First-principles data

HSE06 ΔSCF on r2SCAN+rVV10 geometries run on amorphous Si3N4 (NH2: 4.3 nm⁻², NH: 4.3 nm⁻²), C atom (bonded to 3 H and In; one of 3 alike) of intact adsorbed InMe3, surface coverage 0.86 nm⁻² (remark: not checked against measurements; one small patch, and a learned potential made the glass; the surface is metastable, as it has a lower form; at best metastable, as a reacted form is lower) finished: core-level C 1s binding-energy shift (relative to C bonded to 3 H and In in gaseous InMe3) = -2.02 eV
r2SCAN-D4//ωB97X-D3(BJ) run on dissociative electron capture by gaseous NbI3 to give NbI2⁻ and atomic iodine (remark: not checked against measurements; includes a large, rough spin-orbit shift) finished: thermochemical threshold energy at 0 K = 1.03 eV
LDA on r2SCAN+rVV10 geometries run on a free-standing (001) film of 6 cation layers cut from polar orthorhombic (Pca21) HfO2, polar axis c, with 1 NH3 taken up on each face per 26 Å² cell, faces named by its polarization as cut (remark: not checked against measurements; the film left that phase as it relaxed, and what it became depends on the search; rough, as the bare film leaves this phase) finished: energy change from the bare film (per NH3 taken up, negative if favorable) = -1.705 eV
ωB97X-D3(BJ) run on gaseous As(vinyl)2, name: divinylarsenic finished: As-C distance (center to ligand) = 1.905 Å, C-As-C angle = 98 degrees
ωB97X-D3(BJ) run on reactant-side complex (gas-phase protolysis, MoOCl4 + CH3OH → MoO(CH3O)Cl3 + HCl), spin-zero state finished: Mo-Cl distance (bond that the reaction breaks) = 2.31 Å, Mo-Cl Mayer bond order (bond that the reaction breaks) = 1.03, H-O distance (bond that the reaction breaks) = 0.97 Å, H-O Mayer bond order (bond that the reaction breaks) = 0.94, Mo-O distance (bond that the reaction forms) = 2.41 Å, Mo-O Mayer bond order (bond that the reaction forms) = 0.25
ωB97X-D3(BJ) run on gaseous GeFI2, name: fluorodiiodogermyl radical finished: Ge-F distance = 1.742 Å, Ge-I distance (center to ligand) = 2.491 Å, F-Ge-I angle = 106 degrees, I-Ge-I angle = 112 degrees
LAK on r2SCAN geometries run on glassy In2O3, In atom (bonded to 6 O; to 5 O without the defect; 3.14 Å from the defect) at interstitial H (charge -1; as a hydroxyl; nearest metals In at 2.7 Å, In at 2.8 Å, In at 2.9 Å, In at 3.0 Å and In at 3.1 Å) (remark: such values missed their lab check, which had only other elements; a learned potential made the glass; it may ionize in a larger cell; metals trap two of the electrons, and in HSE06 such forms are almost never as stable as charge +1) finished: quadrupole coupling C_Q of ¹¹⁵In = -206 MHz
optB88-vdW//rev-vdW-DF2 run on reaction CuCl* → Cu* + Cl* on Al-terminated θ-CuAl2(001) precovered with 4.1 CH3 per nm², surface cell area 1.46 nm² (remark: the same calculation in rev-vdW-DF2 missed its lab check on clean surfaces' barriers; the surface itself rearranges; no saddle, as the path falls straight to the products; the top lies below the separated reactants or products) finished: energy of the proposed path's top relative to the gas-phase reactant = -3.29 eV